Calculated properties

Compound; Space group; Case; Method; Remark; Result; expt.
Sc6Te5BrS6; Imm2; middle pair; LDA; -; DOS within ~0.4 eV of E_F 0.367 states/eV per atom; -
orthorhombic Cd1 Ga1 In1 Zr5; Ima2, #46; -; TM; -; computed E_g 0.0 eV; -
tetragonal Al4 Ni3 Ru2 Ti1; P4mm, #99; (1 1 0) slab, 4.2 Å thick layer; r2SCAN; -; "mean NN distance 2.452 angstrom; film thickness measured between the outermost atomic centers 2.326 angstrom; shortest interatomic distance d_min 2.404 angstrom"; -
Ca3Pt7Zn2; C2/m; -; PBEsol; -; DOS within ~0.4 eV of E_F 0.510 states/eV per atom; -
tetragonal Au4 Ca5 Ge1; P4/mmm, #123; (1 1 0) slab, 7.5 Å thick layer; optB88-vdW; -; electron work function 3.3 eV; -
orthorhombic Ir1 Ni1 Y2; Amm2, #38; (0 1 0) slab, 5.8 Å thick layer; PET-OMat-S (machine-learned potential); -; surface energy γ 1.3 J/m2; -
Ti4AgCu3Al4; Amm2; neutral Al-on-Ti antisite (next to 1 Ag, 5 Al, 6 Cu and 4 Ti), 36-atom cell, from the pure elements; PBEsol; -; energy of formation 0.3 eV; -
trigonal C6 Mo1 Si4 W1; P3m1, #156; -; r2SCAN+SOC; -; DOS within ~0.4 eV of E_F 0.289 states/eV per atom; -
LaRhPdGa2; I-4m2; Ag substituting for Pd, 1 in 5; PBEsol; -; DOS within ~0.4 eV of E_F 0.641 states/eV per atom; -
Ge2Bi3SbTe8; P1; neutral Te-on-Bi antisite (site 1 of 3), 28-atom cell, from the pure elements; rVV10; -; energy of formation 1.2 eV; -
cubic Al2 Fe1; Fd-3m, #227; gallium dopant on an aluminum site (14-fold site), sublattice concentration 1/16; PBEsol; doubtful: the cells may be in different spin or electronic states, so their differences needn't come from the stated change; "DOS within ~0.4 eV of E_F 0.609 states/eV per atom; total magnetization of the cell 0.001 Bohr magnetons"; -
monoclinic Ag1 In1 Se3 Zn1; Cm, #8; (0 1 0) slab, 8.3 Å thick layer; sX-LDA; -; E_vac − E_CBM 4.4 eV; -
Ba2LaNbO6; C2/m; Nd substituting for La, 1 in 4; PBEsol; -; "computed maximum bandgap in the neighbourhood of the Fermi energy 2.201 eV; computed gap between the highest occupied and lowest unoccupied levels 0.652 eV"; -
monoclinic Ag2 Mo3 O16 Te3; C2, #5; neutral missing oxygen atom (site 6 of 8), supercell size: 24 atoms; PBEsol; -; total magnetization of the cell 2 Bohr magnetons; -
rhombohedral Cu1 In1 S2; R3m, #160; (11-20) slab, 7.8 Å thick layer; HSE06; -; valence band maximum below the vacuum level 5.5 eV; Cu1 In1 S2 (I-42d): ionisation energy = 5.05 eV
tetragonal In3 Ni1; P4_2/mnm, #136; (1 0 0) slab, 6.8 Å thick layer; HSE06; -; electron work function 4.1 eV; -
rhombohedral Pd2 Sb1 Sn4; R-3m, #166; -; PBEsol; without LO-TO splitting; highest Γ-point phonon frequency 154 cm⁻¹; -
Sr2ScO3F; P4/nmm; (100) surface, 10.1 Å film; SOGGA; -; valence band maximum below the vacuum level 3.9 eV; -
tetragonal Mo1 Ta1 W2; P4mm, #99; -; r2SCAN; -; "DOS within ~0.2 eV of E_F 0.387 states/eV per atom; ⟨v_F⟩ 7.680 10⁵ m/s"; -
hexagonal C2 In1 P1 Ti4; P-6m2, #187; (11-20) slab, 6.2 Å thick layer; TASK; -; electron work function 3.2 eV; -
tetragonal Be4 Cd1 Te5; I-4m2, #119; (1 0 0) slab, 6.1 Å thick layer; HISS+SOC; -; computed smallest valence-to-conduction band gap at the same k-point 2.501 eV; -
tetragonal As1 La1 N1 Ru1; P4/nmm, #129; -; r2SCAN; -; DOS within ~0.4 eV of E_F 0.388 states/eV per atom; -
double perovskite La2ZnTiO6; -; sulfur dopant on an oxygen site (site 3 of 3), sublattice concentration 1/24; r2SCAN+rVV10; -; energy of substitution 3.8 eV; -
Mg5Zr4; I4/mmm; -; r2SCAN+rVV10; doubtful: it includes the strain energy of another functional's geometry; formation energy 0.0 eV atom⁻¹; -
tetragonal Mg1 Ni4 Pt4; I4/mmm, #139; -; PBEsol; -; "longitudinal sound velocity v_l (polycrystalline) 4.706 km s⁻¹; polycrystalline shear wave velocity 2.468 km s⁻¹; θ_D from the mean sound velocity 349.1 K"; -
trigonal As1 Ga2 In2 Sb3; P3m1, #156; (11-20) slab, 6.6 Å thick layer; HSE06; -; E_vac − E_CBM 4.2 eV; -
tetragonal Ge2 Nb1 Ni1; P4/nmm, #129; (1 0 1) slab, 10.1 Å thick layer; HSE06; doubtful: it includes the strain energy of another functional's geometry; surface energy γ 2.0 J/m2; -
tetragonal Ag2 Cu4 Ni1; I4mm, #107; (1 0 0) slab, 6.9 Å thick layer; HSE06; doubtful: the cells may differ in a second way, such as a distortion that only some of them made, so their differences needn't come from the stated change; electron work function 4.1 eV; -
monoclinic Ba2 Bi4 Ca1 Li4 Sr1; C2/m, #12; -; PET-OMat-S (machine-learned potential); -; "polycrystalline shear wave velocity 1.936 km s⁻¹; θ_D from the mean sound velocity 202.9 K"; -
orthorhombic Cr1 Hf1 Si1; Pnma, #62; (0 0 1) slab, 11.7 Å thick layer; HSE06; -; computed E_g 0.0 eV; -
24R-SiC; -; cadmium dopant on a silicon site (site 1 of 8), 4.17% Cd doping; r2SCAN; -; "cell length a 3.098 angstrom; lattice constant c 60.91 angstrom; mean distance between the dopant and its 4 nearest neighbours 2.181 angstrom; volumetric strain based on volume per atom 2.100 %"; -
tetragonal Ge1 La1 O1 Rh1; P4/nmm, #129; (1 0 0) slab, 4.1 Å thick layer; r2SCAN; -; surface energy γ 1.2 J/m2; -